Calculated properties

Crystal, Case, Method, Result
wurtzite gallium(III) nitride, "B-Ga pair (B_Ga–Gaᵢ), charge 0, spin 1/2, about Cs symmetry, nucleus: Ga with 3 N at 1.94 to 1.95 Å and 1 B at 2.00 Å, 2.99 Å from the atom with the most spin", hybrid DFT (HSE06), C_Q(⁶⁹Ga) -14.7 MHz; quadrupolar asymmetry parameter η_Q 0.34; net spin within the atom's Voronoi cell 0.101 electrons; atomic s spin population ρ_s (PAW sphere) 0.037 electrons; site-projected net spin of p character (PAW sphere) 0.068 electrons; d-orbital spin population in the atom's PAW sphere 0.008 electrons
beta-gallium(III) oxide, "vanadium replacing Ga, charge +1, spin 1/2, on the Ga site with 6 O at a mean 2.00 Å, about Cs symmetry, nucleus: Ga with 6 O at 1.93 to 2.08 Å, 3.07 Å from the atom with the most spin, mean of 2 alike", r²SCAN on HSE06 geometries, C_Q(⁶⁹Ga) 14.7 MHz; net spin within the atom's Voronoi cell 0.008 electrons